DFT results

[rev-vdW-DF2//r2SCAN+rVV10] copper (100) surface, bare before adsorption, with 15.8 × 10¹⁴ Cl atoms/cm² adsorbed, reaction 1/2 Cl2(g) → Cl(surface), in-plane supercell area: 1.01 nm2 (remark: r2SCAN+rVV10 missed its lab check; a rebuilt layer, which a real surface needn't reach): ΔEr averaged over coverage from 0 to this value = -1.40 eV, coverage-averaged reaction energy, 11.8 nm⁻² → this coverage = -0.84 eV
[HSE06//r2SCAN+rVV10] initially bare amorphous HfO2, after replacing 0.8 O per nm² by S, reaction O(surface) + 1/2 S2(g) → S(surface) + 1/2 O2(g), 1.20 nm² cell (remark: not checked against measurements; one patch of a glass that a learned potential made): ΔEr averaged over coverage from 0 to this value = 1.23 eV
[rev-vdW-DF2//r2SCAN+rVV10] aluminum (110) surface, bare before adsorption, with 8.9 × 10¹⁴ N atoms/cm² adsorbed, reaction NH3(g) → N(surface) + 3/2 H2(g), in-plane supercell area: 0.90 nm2 (remark: r2SCAN+rVV10 missed its lab check; a rebuilt layer, which a real surface needn't reach): ΔEr averaged over coverage from 0 to this value = -1.09 eV
[rev-vdW-DF2//r2SCAN+rVV10] Si(111) with a full top-site H termination (one H per top Si atom) after adsorbing 10.4 H per nm², reaction 1/2 H2(g) → H(surface), in-plane supercell area: 1.15 nm2 (remark: r2SCAN+rVV10 missed its lab check on metals; a rebuilt layer, which a real surface needn't reach): ΔEr averaged over coverage from 0 to this value = 0.12 eV, coverage-averaged reaction energy, 6.9 nm⁻² → this coverage = 0.08 eV